Task: estimate the DFT-PBEsol result for Ni substitution for Al at the coincidence-lattice interface between RhAl(110) and O-terminated α-quartz SiO$_{2}$(0001) (one solute atom per 1.25 nm², matched at 10:6 surface cells, rotated by 0°, SiO2 strained by 0.9% and -1.1%) (remark: the same calculation in r2SCAN missed its lab check; an idealized interface, with no sites tried inside the SiO2; the partner has distorted; the conductor would break within itself first; the fracture surfaces are metastable; the bare oxygen-rich face may have a lower form).
Answer: solute-induced change in the work of separation per solute atom in the Rice-Wang model, solute on the RhAl side after fracture (negative = embrittling) -1.07 eV

Task: estimate the r2SCAN ΔSCF result for N incorporated on the O sublattice complexed with interstitial Li in monoclinic HfO$_{2}$ (charge 0, on the O site with 4 Hf at 2.14 to 2.25 Å, atom: Li with 4 O at 1.82 to 2.15 Å, 1 N at 2.09 Å and 3 Hf at 2.40 to 2.81 Å, part of the defect) (remark: such values missed their lab check, which had only other elements).
Answer: Li 1s XPS chemical shift vs. Li on the Hf site (q = -3) 0.60 eV, initial-state component of the Li 1s XPS chemical shift, referenced to lithium substituting for hafnium in the -3 charge state 1.45 eV and final-state contribution to the Li 1s core-level shift relative to Li on the Hf site in charge state -3 -0.85 eV

Q: What does HSE06 on r2SCAN geometries give for an In atom (bonded to 6 O; to 5 O without the defect; 3.68 Å from the defect) at interstitial H (charge -1; as H on metal; nearest metals In at 1.9 Å, In at 1.9 Å, In at 2.4 Å, In at 3.1 Å and In at 3.2 Å) in amorphous In-Ga oxide (In:Ga = 3:1) (remark: such values missed their lab check, which had only other elements; a learned potential made the glass; usually not the lowest form at this charge)?
A: The ¹¹⁵In nuclear quadrupole coupling constant (C_Q) is 137 MHz.

Q: What does LAK on r2SCAN geometries give for a Ga atom (bonded to 4 O; 3.56 Å from the defect) at an O vacancy (charge +2; the missing O was bonded to 2 Ga and 1 Zn; nearest metals Zn at 2.5 Å, Ga at 2.9 Å, Ga at 2.9 Å, Zn at 2.9 Å and Ga at 3.1 Å) in amorphous Ga-Zn oxide (Ga:Zn = 1:1) (remark: such values missed their lab check; a learned potential made the glass; includes a lasting rearrangement of the glass)?
A: The ⁷¹Ga C_Q is 15.5 MHz.

Q: What does rev-vdW-DF2 give for the band of the symmetric Mo-Cl stretch of Cl bonded to Cu and Mo (one mode per cell) at the reacting site after the step MoOCl4 → MoOCl3* + Cl* on clean Cu(111) (0.9 nm² cell) (remark: such values missed their lab check in r2SCAN+rVV10; the product may have lower forms)?
A: The band position (harmonic approximation) is 306 1/cm.

Task: estimate the DD-RSH-CAM result for Er incorporated on the Zn sublattice in ordered ZnSe$_{0.25}$S$_{0.75}$ [P$\bar{4}$3m, No. 215] (an ordered alloy) (remark: the carriers may be the host's own; a further charge may be stable; this method missed its lab check).
Answer: highest stable charge state 1 e

Q: What does rev-vdW-DF2 give for an ordered monolayer of the carboxylic acid C7H5F9O2 (R-COOH → RCOO* + ½ H2, R = 1H,1H,2H,2H-perfluorohexyl) on clean RuAl(110) surface (3.19 molecules per nm², 2 per cell) (remark: this kind of calculation missed its lab check; r2SCAN+rVV10's magnetism here may be an artefact; such tilts were far too large)?
A: The average tail tilt angle from the surface normal is 41 °.

Task: estimate the r2SCAN ΔSCF on r2SCAN+rVV10 geometries result for a surface F atom (bonded to Hf of the adsorbate; 0.7 Å above the adsorbate-free surface's top heavy atom) beside reacted HfCp(NMe2)3 (split into C9H17FHfN2 (with F from the slab, with no bond to the surface) and C2H6N (on Si)) on F-terminated Si(100)-(2×1) (one F per dimer atom) (coverage 0.85 per nm²) (remark: its lab check passed, but had no case like this; other products may be lower).
Answer: E$_{B}$(F 1s) (adsorbate-free surface E$_{vac}$ = 0, calibrated to one experimental line) 689.91 eV

Q: What does DD-r2SCAN give for Hf on Si's site next to Mg on Si's site in β-Si3N4 [P63/m] (in its lowest form at each charge) (remark: the supercell may bias an open shell's anisotropy; not checked against measurements)?
A: The rate of change of the formation energy with equibiaxial tensile strain in (001), charge -1, Fermi level at the top of the valence band is -438 meV/%, the strain derivative of the defect formation energy for uniaxial stress along [100] (tensile strain positive), charge state -1, E$_{F}$ at the VBM, minimum over defect orientations is -291 meV/% and the max. dE_f/dε over orientations (uniaxial stress ∥ [100], tensile ε > 0, q = -1, E$_{F}$ = E$_{VBM}$) is -2 meV/%.

Task: estimate the r2SCAN ΔSCF on HSE06 geometries result for a Ga atom (bonded to 3 N at 1.96 to 1.97 Å and 1 Ga at 2.85 Å; 1.9 Å from the defect's centre; 3.7 Å into the GaN from the interface) at an N vacancy (charge 0; spin moment 1 μB; 4.4 Å into the GaN from the interface) in a stack of SiO$_{2}$/GaN(1$\bar{1}$00) interface (remark: atoms' shifts narrowly missed their lab check; one small model of the interface; the mean of any spin-split line).
Answer: Ga 2p core-level shift relative to the mean binding energy inside defect-free GaN -0.25 eV

Task: estimate the r2SCAN on HSE06 geometries result for Au incorporated on the Mg sublattice in MgO (charge +2, spin 1/2, about D4h symmetry, nucleus: Mg with 6 O at 2.04 to 2.11 Å, 4.29 Å from the atom with the most spin, mean of 2 alike) (remark: the isotropic part lacks core polarization).
Answer: ²⁵Mg Fermi contact term a$_{iso}$ -2.94 MHz and anisotropic ²⁵Mg hyperfine coupling constant b (A∥ = a + 2b) -0.73 MHz

Task: estimate the ωB97M-V//ωB97X-D3(BJ) result for the gas-phase conversion of TaHBr$_{4}$ to TaH$_{2}$Br$_{3}$ via protonolysis by H$_{2}$ with release of HBr.
Answer: Eckart-barrier tunneling enhancement factor at the highest saddle point at 100 °C 1.1, Eckart-barrier tunneling enhancement factor at the highest saddle point at 200 °C 1, Eckart-barrier tunneling enhancement factor at the highest saddle point at 300 °C 1 and Eckart-barrier tunneling enhancement factor at the highest saddle point at 400 °C 1

Q: What does DFT-r2SCAN give for an O atom (neighbours In at 2.03 Å (which has 5 O), In at 2.07 Å (6 O), In at 2.14 Å (6 O); 3.11 Å from the defect) at an O vacancy with one H 4.2 Å away (charge +1; as H on metal; the missing O was bonded to 3 In and 1 Zn; the metals nearest to the vacant site are In at 2.0 Å, In at 2.3 Å, In at 2.5 Å, Zn at 2.6 Å and Zn at 2.6 Å) in amorphous indium zinc oxide with an atomic In:Zn ratio of 1:1 (remark: not checked against measurements; a learned potential made the glass; without the cell's charged background, about 0.2 eV higher per unit of positive charge; with the core hole its sign may differ)?
A: The initial-state contribution to the O 1s binding energy shift from the average over O atoms in the defect-free film is -0.34 eV and the initial-state O 1s core-level binding energy shift relative to the same atom in the defect-free structure is -0.46 eV.

Q: What does transition-state theory on r2SCAN+rVV10 give for the reaction Si-N + HCl → Si-Cl + H-N of one molecule with one Si-N bond in amorphous Si2N2O (at one 1.87 Å bond picked for a low product, with the attacked Si bonded to 1 O and 3 N, and the leaving N to 3 Si at angles of 89° and 153° to the bond) (remark: not checked against measurements; a learned potential made the glass; no tunnelling or back reaction)?
A: The log10 prefactor (s⁻¹, incl. ZPE term, 25 °C) is 13.8, the intrinsic rate constant at 400 °C with the molecule in place at the bond (log10 of the value in s⁻¹) is 2.6, the reaction rate per bond at 400 °C in equilibrium with a gas reservoir at 1 bar (log10 of the value in s⁻¹) is -6.3, the log10 prefactor (s⁻¹, incl. ZPE term, 400 °C) is 13.1, the intrinsic rate constant at 900 °C with the molecule in place at the bond (log10 of the value in s⁻¹) is 6.9 and the reaction rate per bond at 900 °C in equilibrium with a gas reservoir at 1 bar (log10 of the value in s⁻¹) is -1.3.

Q: What does DFT-HSE06 give for Mg incorporated on the Hf sublattice complexed with interstitial H in ordered Hf$_{0.5}$Zr$_{0.5}$O$_{2}$ [Pc, No. 7] (net spin 1 μB at charge -2 and 0 μB at charge -3) (remark: one charge is never the lowest (negative U); the pair isn't bound at some charges; one vibration describes it poorly; the host also self-traps holes; such values missed their lab check)?
A: The full width at half maximum of the emission band at 0 K for hole capture at charge -3 is 0.50 eV.

Task: estimate the RPBE-D3//r2SCAN+rVV10 result for InMe3 adsorbed on fluorinated hexagonal La2O3(0001), with 15.0 F per nm² (coverage 0.83 per nm², intact) (remark: not checked against measurements; one of several forms of this termination; the surface is metastable, as it has a lower form).
Answer: adsorption energy (negative if bound) -0.68 eV

Task: estimate the r2SCAN+rVV10 result for the Co_4 cluster supported on bare rutile TiO$_{2}$(110) (unreacted with the surface) (remark: this method missed its lab check; depends on the slab's thickness).
Answer: heaped or upright form energy, taken relative to the flat-lying form 0.35 eV

Task: estimate the r2SCAN+rVV10 result for the reaction N2H4(g) + C2H5* → N2H3* + C2H6(g) (exchange with a surface group; the molecule's H atom bonds to the surface group's C atom, and the rest of the molecule stays on the surface) at a surface Ga atom on otherwise clean GaN(11-20) (a neighbouring N bears H, 1.14 nm² cell).
Answer: q$_{Bader}$ of the reacting C atom at the TS -0.63 e, q$_{Bader}$ of the reacting N atom at the TS -0.82 e and q$_{Bader}$ of the reacting H atom at the TS 0.36 e

Task: estimate the B2GP-PLYP-D3(BJ)//ωB97X-D3(BJ) result for the gas-phase dissociative electron attachment e⁻ + HfF4(PMe3) → HfF3(PMe3)⁻ (as loosely held pieces) + F (remark: not checked against measurements).
Answer: 0 K thermochemical limit for the reaction 6.48 eV

Q: What does rev-vdW-DF2 give for the dissociation of adsorbed N(CH$_{3}$)$_{2}$ into adsorbed CH$_{3}$NCH$_{2}$ and H on the N-covered, Si-terminated Mo$_{3}$Si(110) surface (14.8 N nm⁻²) (1.35 nm² cell) (remark: this method missed its lab check on clean surfaces' barriers; the layer has a lower arrangement that the search missed; the surface itself rearranges; counts from the reactant's rearranged layer; may include a further rebuilding of the surface)?
A: The change in transition-state energy from the clean surface, with both energies relative to the gas is -0.97 eV.

Q: What does r2SCAN+rVV10 give for magnesium- and silicon-codoped wurtzite AlN, with 16.7% and 16.7% of cation sites occupied, respectively ((0001) film at 0% biaxial strain, one quasi-random Al32Mg8Si8N48 cell, uniform polarization reversal through the layered hexagonal structure) (remark: not checked against measurements)?
A: The polarisation switching barrier is 433.4 meV per formula unit, the relative energy of the reversed state (initial state = 0, dopants not redistributed) is 1.0 meV per formula unit and the spontaneous polarization P$_{s}$ (half the switched charge along c) is 134.4 μC cm⁻².

Task: estimate the PBEsol ΔSCF on r2SCAN geometries result for Be incorporated on the Si sublattice complexed with interstitial O in 4H-SiC [P6$_{3}$mc, No. 186] (4H polytype, charge 0, on the Si site with 4 C at 1.89 to 1.90 Å, atom: Be with 1 O at 1.50 Å and 2 C at 1.71 Å, part of the defect) (remark: such values missed their lab check, which had only other elements).
Answer: Be 1s XPS chemical shift vs. Be on the Si site (q = -2) 1.57 eV

Q: What does r2SCAN+rVV10 give for (In, Gd) co-doped layered hexagonal AlN with 8.33% In and 8.33% Gd on the cation sites, layers held flat (stress-free, one quasi-random Al40In4Gd4N48 cell)?
A: The mean net Bader charge of Al is 2.51 e, the mean net Bader charge of In is 1.64 e, the mean net Bader charge of Gd is 1.86 e and the mean net Bader charge of N is -2.38 e.

Task: estimate the RPBE on rescaled r2SCAN geometries result for a freestanding 0.62-nm-diameter nanowire oriented along the [100] direction of HfN [Fm$\bar{3}$m, No. 225] (12 atoms per repeat, as Hf6N6).
Answer: density of states at the Fermi level 0.445 states/(eV atom)

Q: What does rev-vdW-DF2 give for the elementary step Ir(CO)* → CO* + Ir* on an Si-terminated IrSi(011) slab (lattice setting b < a < c) carrying 15.3 preadsorbed Si per nm² (1.57 nm² cell) (remark: this method missed its lab check on clean surfaces' barriers; the barrier may be far too high, as the path may not begin at the reactant's lowest pose; the surface itself rearranges; the layer is metastable; only an estimate, as no saddle converged)?
A: The change in transition-state energy from the clean surface, with both energies relative to the gas is -2.11 eV.

Q: What does HISS give for an O vacancy with added N near the interface of amorphous Al2O3 on amorphous InGa3Zn2O8 (0.8 Å into the amorphous InGa3Zn2O8 from interface 2) (remark: one site in one model; the passivant doesn't stay bonded at the defect; includes a wider rearrangement of the stack; an unsure charge correction; the same calculation in HSE06 missed its lab check)?
A: The (+5/+4) charge transition level above the a-InGa$_{3}$Zn$_{2}$O$_{8}$ VBM is 2.29 eV and the (+4/+1) charge transition level above the a-InGa$_{3}$Zn$_{2}$O$_{8}$ VBM is 2.56 eV.

Q: What does r2SCAN+rVV10 give for one N2 molecule in boron-doped amorphous silica (4 B per 15 Si, Si$_{30}$B$_{8}$O$_{72}$ supercell) (at one cell's bottleneck, in a ring of 8 Si, 2 B and 10 O atoms, centred 1.86 Å from the nearest atom of the undisturbed glass, closest contact N to O 2.54 Å) (remark: the glass is a bond-switching model)?
A: The hop length d over the migration barrier is 5.7 Å, the maximum host-atom displacement between the endpoints of the migration step is 0.5 Å, the ΔE‡ for that one hop from the shallower to the deeper site (coarser settings) is 0.50 eV and the hopping barrier for that one jump from its deeper minimum, using coarser settings is 0.53 eV.

Q: What does r2SCAN with semicore states give for an O atom (bonded to 3 In at 2.04 to 2.12 Å) in amorphous In-Ga-Zn-O (In:Ga:Zn = 10:1:1) (defect-free, quenched sample 6) (remark: such values missed their lab check; a learned potential made the glass)?
A: The C_Q (e²qQ/h) of ¹⁷O is 5.46 MHz.

Q: What does rev-vdW-DF2 give for the conversion of adsorbed CH$_{2}$CCH and adsorbed oxygen into adsorbed CHCCH and adsorbed OH on Ir(100) (remark: this method missed its lab check)?
A: The activation barrier from reactants adsorbed at infinite separation is 0.95 eV.

Q: What does DFT-HSE06 give for Cl incorporated on the O sublattice complexed with Y incorporated on the Al sublattice in alpha-Al$_{2}$O$_{3}$ (charge 0, spin 1/2, about C1 symmetry, nucleus: Al with 5 O at 1.78 to 2.03 Å and 1 Cl at 2.12 Å, 4.15 Å from the atom with the most spin) (remark: this charge is never the stable one; the isotropic part lacks core polarization)?
A: The isotropic hyperfine parameter a for ²⁷Al is 167 MHz and the axial part b of the aluminum-27 hyperfine interaction (A∥ = A$_{iso}$ + 2b) is 5.05 MHz.

Task: estimate the HSE06 on r2SCAN geometries result for an In atom (bonded to 5 O; 3.82 Å from the defect) at an O vacancy (charge +2; the missing O was bonded to 2 In and 2 Zn; nearest metals Zn at 2.1 Å, In at 2.2 Å, In at 2.4 Å, Zn at 3.1 Å and In at 3.8 Å) in amorphous In-Ga-Zn-O (In:Ga:Zn = 3:1:1) (remark: such values missed their lab check, which had only other elements; a learned potential made the glass).
Answer: ¹¹⁵In nuclear quadrupole coupling constant (C_Q) 268 MHz

Q: What does HSE06 on r2SCAN+rVV10 geometries give for zincblende BeO with 33.3% Mg cation substitution (stress-free, one quasi-random Be32Mg16O48 cell) (remark: this method missed its lab check)?
A: The calculated band-gap energy (counting any defect levels) is 7.02 eV.